Computed values

With r2SCANh, we obtain for CuLaTeS [#14] a calculated E_gap of 1.1 eV.
With DFT-HSE06, we obtain for YSeI [#59] a calculated E_gap of 3.1 eV.
With DFT-HSE06, we obtain for the scandium tin oxide Sc₂Sn₂O₇ [#59] a calculated E_gap of 2.9 eV.
Calculations on Ti₁₅Cu₈GeO₄₀ [#1] with DFT-HSE06 yield a calculated E_gap of 3.5 eV.
Calculations on Mo11FeSi24 [C2] with DFT-HSE06 yield a calculated E_gap of 0.4 eV.
With DFT-HSE06, we obtain for SnTl₂As₂O₆ [#166] a calculated E_gap of 3.4 eV.
In experiments on MgTe (P63mc), the band gap is 3.49 eV (β, wurtzite, direct). Calculations on wurtzite MgTe with DFT-HSE06 yield a calculated E_gap of 3.3 eV.
With DFT-r2SCAN, we obtain for GeO [#19] a calculated E_gap of 1.2 eV.
When Zn2GeO4 (R-3) is measured, the band gap is 4.9 eV (300 K). With DFT-r2SCAN, we obtain for tetragonal spinel Zn₂GeO₄ a calculated E_gap of 2.4 eV.
Calculations on the scandium titanium nitride Sc₄TiN₅ [#87] with DFT-r2SCAN yield a calculated E_gap of 0.0 eV.
Calculations on Nb₃Cu₂ intermetallic [#139] with DFT-PBEsol yield a calculated E_gap of 0.0 eV.
Calculations on the cesium gold tin sulfide CsAuSnS₃ [#12] with DD-RSH-CAM with spin-orbit coupling yield a calculated E_gap of 3.3 eV.